Calculated properties

LDA predicts that the (100) surface of CaIrNiP2 [I-4m2] (9.9 Å film) has a theoretical electronic band gap of 0.0 eV. r²SCAN predicts that ordered Mg0.2Zn0.8 [C2/m] has a density of states N(E) averaged over approximately E_F ± 0.4 eV of 0.291 states/eV per atom.